Calculated properties

| crystal | symmetry | functional | remark | formation energy [eV per atom] | measured |
|---|---|---|---|---|---|
| Sr3Ta2O8 | R-3m, no. 166 | MS2 | - | -2.96 | - |
| WTe2 | Pnma, no. 62 | rev-vdW-DF2 | doubtful: it includes the strain energy of another functional's geometry | 0.01 | WTe2 (Pmn21): formation enthalpy -38 kJ/mol (single crystal, 298.15 K, fluorine combustion calorimetry) |
| Cu3VSe3S | R3m, no. 160 | MACE-MPA-0+D3(BJ) (machine-learned potential) | - | -0.46 | - |
| V2Se3SH2 | Pm, no. 6 | rev-vdW-DF2 | - | -0.61 | - |
| RbNaTlBi | R3m | SCAN | doubtful: it includes the strain energy of another functional's geometry | -0.37 | - |
| Pd2Sn | P-62m | r²SCAN+SOC | - | -0.52 | - |
| WTi3C4 | I4/mmm, no. 139 | PET-OMat-S (machine-learned potential) | - | -0.73 | - |
| CsClF6 | R-3m, no. 166 | r2SCAN | - | -1.30 | - |
| Al2Te5 | Cmc21 | SCAN | doubtful: it includes the strain energy of another functional's geometry | -0.37 | - |
| TiNbGe | P-62m, no. 189 | r2SCAN | - | -0.63 | - |
| Au3Sb2 | Pbam | HSE06 | doubtful: it includes the strain energy of another functional's geometry | 0.04 | - |
| InAl4PAs4 | Cm, no. 8 | LDA | doubtful: it includes the strain energy of another functional's geometry | -0.45 | - |
| B-Ta2O5 | - | SevenNet-l3i5+D3(BJ) (machine-learned potential) | - | -2.84 | Ta2O5 (phase not stated): formation enthalpy -489 kcal/mol (298 K) |
| Co3Tl2O8 | C2/m, no. 12 | HSE06 | - | -0.94 | - |
| Mg4Au5Al | P4/mmm | PBEsol | - | -0.55 | - |
| Co4ZrNbGe4 | Cmmm, no. 65 | SOGGA | - | -0.45 | - |
| Zn2Sn2P2BiSb | P1, no. 1 | r2SCAN | - | -0.13 | - |
| Pd16AgAu | C2/m, no. 12 | PET-MAD-S 1.6 (machine-learned potential) | - | 0.00 | - |
| ScW5 | C2/m | PET-OMat-S (machine-learned potential) | - | 0.10 | - |
| Sr6Te3S2Se | C2, no. 5 | MACE-MPA-0 (machine-learned potential) | - | -1.91 | - |
| Ti2NbPd | P4/mmm | optB86b-vdW | doubtful: it includes the strain energy of another functional's geometry | -0.34 | - |
| Ti2TaRu3 | Cmmm, no. 65 | PET-OMat-S (machine-learned potential) | - | -0.61 | - |
| Mn5ZnGa4 | P4/mmm, no. 123 | r2SCAN | - | -0.19 | - |
| Co2Pt6Cu5Ni3 | C2, no. 5 | r2SCAN | - | -0.09 | - |